tetragonal Y<sub>2</sub>Sr<sub>2</sub>O<sub>5</sub> (space group P4/mmm, No. 123) was studied in MS2, where its median energy of the optical transitions equals 8.006 eV. Within GW (G₀W₀@PBE), orthorhombic PdCs<sub>2</sub>S<sub>2</sub> (space group Cmc2<sub>1</sub>, No. 36) (-1.2% (100) biaxial strain) is found to have a computed smallest direct gap of 2.454 eV. CuPbH6 (space group R-3m) was studied in HSE, where its computed band gap equals 0.00 eV. BaCuZn2 (space group Cmcm) was studied in GGA-PBEsol, where its volume equals 21.9 Å³/atom. orthorhombic Co<sub>5</sub>CuMo<sub>2</sub> (space group Amm2, No. 38) was studied in MACE-MPA-0 (machine-learned potential), where its volume equals 11.8 Å³/atom. RuCu3Al4 (space group P4/mmm) was studied in HSE (remark: without LO-TO splitting), where its top optical phonon equals 334 cm-1. trigonal ordered AgIn<sub>0.5</sub>Ga<sub>0.5</sub>O<sub>2</sub> (space group P-3m1, No. 164) was studied in LDA, where its hole mass (harmonic mean over directions) equals 1.262 m_e. hexagonal RbTe (space group P-62m, No. 189) (at 0.5 GPa) was studied in GLLB-SC, where its mean electron mass equals 0.27 m_e.